DFT results

Crystal & Space group & System & Method & Remark & Result \\
\hline
CeSnS4 & No. 123 & - & GGA-PBEsol & - & near-Fermi-level density of states (DOS, window half-width ≈ 0.4 eV) 0.745 states/eV per atom \\
Pb3Sn2S4Se & No. 107 & (1 1 0) surface, 11.7-Å-thick slab & GGA-PBEsol & - & specific surface energy 0.21 J/m2 \\
RhPCl2 & - & silicon substitutional on phosphorus in a sheet, 1 of 9 replaced & r²SCAN & - & total spin magnetic moment of the cell 1 μ_B; largest on-site spin moment 0.192 μ_B \\
Rb2TeO2F4 & I4/m & - & r²SCAN & doubtful & hole eff. mass (directional harmonic avg.) 6.406 m_e \\
scheelite LaNbO4 & - & aluminum substitutional on niobium, 1 of 8 replaced & HSE & doubtful: the run may have ended in a false, metastable or unconverged electronic or spin state & substitution energy E_sub 6.26 eV \\
Ca2Ir2Ga & No. 71 & (1 0 0) surface, 6.0-Å-thick slab & r²SCAN & - & vacuum work function 3.71 eV \\
Al2AsSb & No. 6 & cadmium substitutional on aluminum (site 5 of 6), 8.33% Cd-doped & HSE & - & computed energy gap between occupied and unoccupied states 0.000 eV \\
AgCuAsO4 & I-4 & - & PBEsol+DMFT & - & computed Eg 2.17 eV \\
BeCN2 & - & (100)-cut slab, ~9 Å thick, indexed on the ordered crystal's axes, outermost C replaced by Ge & sX-LDA & - & IP 5.25 eV \\
VPt7 & No. 139 & (1 0 0) surface, 7.8-Å-thick slab & r²SCAN & - & vacuum work function 5.42 eV \\
YRh2Pt & C2/m & neutral Y vacancy (16-fold site), 36-atom cell & r²SCAN & - & mean outward relaxation of the nearest neighbours around the defect -0.045 Å; maximum atomic displacement in the host lattice 0.309 Å \\
TiNi4 & No. 87 & - & MEAM (force field) & - & V/N 11.8 A^3/atom \\
K2Na3AuO4 & C2/m & neutral Na vacancy (site 1 of 2), 30-atom cell & vdW-DF2 & - & total spin magnetic moment of the cell 1 μ_B; largest on-site spin moment 0.115 μ_B \\
BaSrCa2Sb2O & Imm2 & - & HSE & - & D_calc 4.479 g cm⁻³; average distance from each atom to its closest neighbor 2.799 Å; lattice constant a 4.841 Å; b lattice parameter 4.913 Å; unit-cell edge length c 17.61 Å; average distance between each Sr atom and its closest neighbour 2.484 Å \\
Ca2Pd3Sb2 & No. 12 & (1 0 0) surface, 9.9-Å-thick slab & GGA-PBEsol & - & specific surface energy 0.81 J/m2 \\
SrCaAuZn & Amm2 & - & r²SCAN & - & near-Fermi-level density of states (DOS, window half-width ≈ 0.2 eV) 0.632 states/eV per atom; average electron speed at the Fermi level 4.374 10⁵ m/s \\